Calculated properties

According to r2SCAN+rVV10, the reaction O-H* + Ta(OEt)5 → O-Ta(OEt)4* + EtOH (first ligand exchange) on hydroxylated α-cristobalite SiO₂(101) (single silanols, 4.9 OH/nm²) (in-plane supercell area of 1.63 nm²) (remark: this method missed its lab check on barriers) has an activation barrier (from the adsorbed state) of 0.01 eV, a transition-state energy (relative to the separated reactants) of -1.66 eV and a reverse barrier (from the adsorbed products) of 0.43 eV.